Calculated properties

Task: estimate the r2SCAN with HSE06 band edges result for fluorine-site oxygen in Cs₂LiAl₃F₁₂ in R3̄m, rhombohedral (Wyck. 18h, x/a = 0.13, y/b = 0.87, z/c = 0.18, allowed chemical potentials that minimize the defect's E_f).
Answer: energy of formation for net charge 0 with the electron chemical potential at the VBM 1.74 eV

Q: What does r2SCAN with HSE06 band edges give for antisite tungsten on the magnesium sublattice in Mg₃WN₄ in Pmn2₁, orthorhombic (4b site (0.25, 0.33, 0.5), under growth conditions most favorable to the defect)?
A: The energy of formation for net charge +4 with the electron chemical potential at the VBM is -3.52 eV, the energy of formation for net charge +3 with the electron chemical potential at the VBM is -2.47 eV, the energy of formation for net charge +2 with the electron chemical potential at the VBM is -0.72 eV and the energy of formation for net charge +1 with the electron chemical potential at the VBM is 1.57 eV.

Task: estimate the r2SCAN with HSE06 band edges result for Cl on O's site in Ca2Sb2O7 in Imma (site 8h at 0 0.09 0.27, in the growth that favours it most) (remark: further charges may be stable).
Answer: energy of formation for net charge +1 with the electron chemical potential at the VBM -1.19 eV

Task: estimate the r2SCAN+rVV10 with HSE06 band edges result for oxygen-site chlorine in ilmenite-type TiSnO₃ (at the chemical potential limit most favorable to the defect) (remark: further charges may be stable).
Answer: energy of formation for net charge +1 with the electron chemical potential at the VBM 0.11 eV

Task: estimate the r2SCAN with HSE06 band edges result for a native oxygen interstitial in monoclinic wolframite ScNbO₄ (at the chemical potential limit most favorable to the defect).
Answer: energy of formation for net charge +2 with the electron chemical potential at the VBM 0.54 eV

Q: What does r2SCAN with HSE06 band edges give for uranium-site niobium in Na₂Ba₂UO₂S₄ in P1̄, triclinic (at the chemical potential limit most favorable to the defect) (remark: further charges may be stable)?
A: The energy of formation for net charge -1 with the electron chemical potential at the VBM is 2.33 eV.

Task: estimate the r2SCAN+rVV10 with HSE06 band edges result for titanium-site niobium in Pb₂Ti₃O₈ in C2/m, monoclinic (Wyck. 4h, x/a = 0, y/b = 0.26, z/c = 0.5, allowed chemical potentials that minimize the defect's E_f).
Answer: energy of formation for net charge +1 with the electron chemical potential at the VBM -1.59 eV and energy of formation for net charge 0 with the electron chemical potential at the VBM 0.69 eV

Q: What does r2SCAN with HSE06 band edges give for vanadium-site silicon in tetragonal scheelite BiVO₄ (at the chemical potential limit most favorable to the defect) (remark: further charges may be stable)?
A: The energy of formation for net charge -1 with the electron chemical potential at the VBM is 2.26 eV.